Computed values

When the etch step (*O)3Si(CH3) + OH(g) → (*O)3Si(CH2•) + H2O(g) (OH• taking H) on single-silanol-terminated (101) surface of α-cristobalite SiO$_{2}$ with a hydroxyl density of 4.9 nm⁻² (lateral cell size: 1.63 nm²) is calculated with rev-vdW-DF2//r2SCAN+rVV10 (remark: not checked against measurements), the adsorption energy ΔE$_{ads}$ of the unreacted species (more negative = more strongly bound) is -0.61 eV, the overall reaction energy (isolated reactants to isolated products) is -0.77 eV, the adsorbed product complex energy with respect to the isolated reactants is -1.38 eV and the E$_{des}$ of the gaseous product is 0.61 eV.